We ran DFT (r2SCAN) on KNbWO₆ (Ima2, orthorhombic) and found that its ΔE_hull is 0.0 meV/atom, its crystal binding energy relative to isolated atoms is 6.19 eV/atom, its ρ is 4.81 g/cm³ and its SOC-corrected formation energy is -2.593 eV/atom.
We ran DFT (r2SCAN) on ZrAuAl (Pnma, orthorhombic) and found that its mean Zr spin magnetic moment including the spin polarization it induces is 0.52 Bohr magnetons.
We ran DFT (r2SCAN) on Ag2Cr2USe6 (C2/m) and found that its magnetic moment on the chromium atom is 3.08 Bohr magnetons and its magnetic moment on the uranium atom is 1.94 Bohr magnetons.
When Hf4ZrPd (P4/mmm) is calculated with DFT (r2SCAN), the Fermi-level density of states is 0.92 per eV per atom.
When Cu(HSeO3)2 (P21/c) is calculated with DFT (r2SCAN), the m_n* at 6° to the bc-plane normal is 6.4 m_e and the effective electron mass in the b direction is 40 m_e.
When PbNpZrO₆ (P3̄1c, trigonal) is calculated with hybrid DFT (HSE06), the theoretical minimum vertical gap between the valence and conduction bands is 2.96 eV.
When GaGeBr₅ (Cc, monoclinic) is calculated with r2SCAN+rVV10, the effective mass of electrons in the [101̄] direction is 0.40 m_e, the effective electron mass in the b direction is 2.0 m_e and the electron m* at 7° relative to [101] is 4.4 m_e.
We ran DFT (r2SCAN) on Fe₂CoB₂ (P4/mbm, tetragonal) and found that its resistivity × MFP, worst axis is 12.6 ×10⁻¹⁶ Ω m² and its current spin polarization is 54 %.